Fe3Rh4Ge [P4/mmm, tetragonal]
functional: r2SCAN
Rh-site Vzz: -2.33 ×10²¹ V/m²
ηQ(Rh): 0.88
Ge-site Vzz: -0.69 ×10²¹ V/m²
ηQ(Ge): 0.00
magnitude of CQ(Ge): 3.27 MHz
maximum germanium nuclear quadrupole resonance (NQR) frequency: 0.546 MHz

V3CrAl2 [Cmmm, orthorhombic]
functional: r2SCAN
elastic stiffness C44: 119 GPa
elastic stiffness C55: 93.3 GPa
elastic stiffness C66: 111 GPa

CaMnO3 (calcium manganite) [P6322, hexagonal]
functional: r2SCAN+U
DOS effective mass md* of the conduction band: 14 m₀
effective conduction band density of states (300 K): 1.3e+21 cm⁻³
energy of the next same-spin conduction band above the lowest conduction band: 0.01 eV
hole effective mass: 5.1 m₀
mdh*: 6.4 m₀
effective density of states at the valence band edge at 300 K: 4e+20 cm⁻³

SbSe [C2/m, monoclinic]
functional: r2SCAN+rVV10
interband ε2 at 3 eV: 19
interband ε2 at 5 eV: 7.9

Sc2IrGa [P4/mmm]
functional: r2SCAN
Ga 4p orbital occupancy per atom: 2.5
occupied Ga 4p band center relative to the Fermi level: -2.72 eV

CsGaSe2-mC64
functional: HSE06
calculated bandgap energy: 3.0 eV

UCo2Zn20 [Fd-3m, cubic]
functional: r2SCAN
μ0M: 0.071 T
electron spin polarisation at εF: 17 %

DyGa2 [P6/mmm]
functional: r2SCAN
volume-normalized absorption cross section of a small nanosphere in water (400–700 nm): 13 μm²/μm³
volume-normalized absorption cross section of a small nanosphere in water (700–1350 nm): 7.3 μm²/μm³

CaAuZn2 [Cmcm, orthorhombic]
functional: r2SCAN
Au 5d orbital occupancy per atom: 9.8
occupied Au 5d band center relative to the Fermi level: -4.97 eV
Zn 3d orbital occupancy per atom: 10
occupied Zn 3d band center relative to the Fermi level: -7.49 eV

LaPtAuIn2 [P4/nmm, tetragonal]
functional: r2SCAN
Au 5d orbital occupancy per atom: 9.6
occupied Au 5d band center relative to the Fermi level: -4.68 eV
In 5s orbital occupancy per atom: 1.2
occupied In 5s band center relative to the Fermi level: -5.86 eV
In 5p orbital occupancy per atom: 2.2
occupied In 5p band center relative to the Fermi level: -2.86 eV

BaPtBi [C2/m, monoclinic]
functional: r2SCAN+rVV10
reflectance at 450 nm: 36 %
reflectance at 550 nm: 42 %
reflectance at 633 nm: 43 %
reflectance at 650 nm: 44 %

SrAgIn [Pnma, orthorhombic]
functional: r2SCAN
E_form: -0.4 eV atom⁻¹

Ni5InGa2 [I4/mmm, tetragonal]
functional: r2SCAN
E_form: -0.2 eV atom⁻¹

Sr2RhSnO6 [P21/c]
functional: r2SCAN
O 2p orbital occupancy per atom: 5.1
occupied O 2p band center relative to the valence band maximum: -3.01 eV

Li3MnCr2S6 [C2/m]
functional: r2SCAN
distance to the convex hull: 24 meV/atom
E_coh: 3.95 eV atom⁻¹
density: 3.20 g/cm³

ordered TiTe0.5Se0.5 [P21/c, monoclinic]
functional: r2SCAN
Ti 3d PDOS at EF (states/eV/Ti atom): 0.98
Te 5s PDOS at EF (states/eV/Te atom): 0.005
Te 5p PDOS at EF (states/eV/Te atom): 0.12
Se 4p PDOS at EF (states/eV/Se atom): 0.063

ZnPtTeO6 [P42nm, tetragonal]
functional: r2SCAN
dNN(Te–O): 1.94 Å
dNN(Pt–O): 2.00 Å
dNN(Zn–O): 2.03 Å

HfAsS [Immm, orthorhombic]
functional: r2SCAN
remark: metallic, and in good metals electrons carry most of the heat
κel at 300 K from the Wiedemann–Franz relation: 7.4 W m-1 K-1
B/G: 1.51
P-wave velocity VP: 5.05 km s⁻¹
shear wave velocity: 3.00 km s⁻¹
mean sound speed: 3.32 km s⁻¹
Debye temp.: 371 K
minimal lattice thermal conductivity (k_min): 0.87 W m-1 K-1

LiBH2 [Cm]
functional: r2SCAN
distance to the convex hull: 57 meV/atom
E_coh: 3.45 eV atom⁻¹
density: 1.06 g/cm³

MgTi2Sn [P4/mmm, tetragonal]
functional: r2SCAN
Mg-site Vzz: -1.90 ×10²¹ V/m²
ηQ(Mg): 0.15
magnitude of CQ(Mg): 9.17 MHz
maximum magnesium nuclear quadrupole resonance (NQR) frequency: 2.74 MHz
Ti-site Vzz: -3.96 ×10²¹ V/m²
ηQ(Ti): 0.42

Hf5FeRu4 [P4/mmm, tetragonal]
functional: r2SCAN
plasma frequency ωp: 3.29 eV
√⟨v_F²⟩: 5.45 ×10⁵ m/s
interconnect figure of merit ρλ: 27.0 ×10⁻¹⁶ Ω m²
ωp,min: 2.26 eV
ħω_p (max): 3.70 eV
ρ0λ along the best axis: 21.5 ×10⁻¹⁶ Ω m²

Ruddlesden-Popper dicalcium manganate [I41/acd, tetragonal]
functional: r2SCAN+U
magnitude of CQ(Mn): 1.95 MHz
maximum manganese nuclear quadrupole resonance (NQR) frequency: 0.586 MHz

AgNiCo4S8 [F-43m, cubic]
functional: r2SCAN
Fermi-level density of states: 0.35 per eV per atom

HgCr4Se8 [F-43m, cubic]
functional: HSE06
calculated bandgap energy: 0.0 eV

Fe2RuGe [F-43m, cubic]
functional: r2SCAN
average atomic basin volume of iron from Bader analysis: 10.7 Å3
average atomic basin volume of ruthenium from Bader analysis: 15.8 Å3
average atomic basin volume of germanium from Bader analysis: 13.2 Å3

ordered YMg0.5Zn1.5Au2 [P-4m2, tetragonal]
functional: r2SCAN
CIELAB lightness L*: 84
a*: 3
CIELAB b*: 18
chroma in the CIE L*a*b* colour space: 18

Ca3AgGa3Ge2 [P-62m, hexagonal]
functional: r2SCAN
Ca 3d PDOS at EF (states/eV/Ca atom): 0.14
Ag 4d PDOS at EF (states/eV/Ag atom): 0.043
Ga 4s PDOS at EF (states/eV/Ga atom): 0.065
Ga 4p PDOS at EF (states/eV/Ga atom): 0.17
Ge 4s PDOS at EF (states/eV/Ge atom): 0.025
Ge 4p PDOS at EF (states/eV/Ge atom): 0.18

W3Si4 [I4/mmm]
functional: r2SCAN
shear modulus of elasticity: 193 GPa
modulus of elasticity: 459 GPa
lateral contraction ratio ν: 0.19
density: 11.5 g/cm³
K: 247 GPa
universal anisotropy index A^U: 0.31

Nb2CoB2 [P4/mbm, tetragonal]
functional: r2SCAN
reflectance at 450 nm: 52 %
reflectance at 550 nm: 51 %
reflectance at 633 nm: 53 %
reflectance at 650 nm: 54 %

Sc5TiCo6 [Cmmm, orthorhombic]
functional: r2SCAN
cell volume per atom: 15 A^3/atom

Sc5IrPd4 [P4/mmm, tetragonal]
functional: r2SCAN
magnetization M: 0.0 μB per atom

Zr2TiTe6 [C2/m]
functional: r2SCAN+rVV10
density of states at the Fermi level with spin-orbit coupling: 0.35 per eV per atom